First-principles data

## LuSiO (R-3m)
vdW-DF2 results
CBM effective mass: 0.72 m₀

## Pt6TaTi5 (Cmmm)
BEEF-vdW results
remark: doubtful: it includes the strain energy of another functional's geometry
formation energy: -0.80 eV atom⁻¹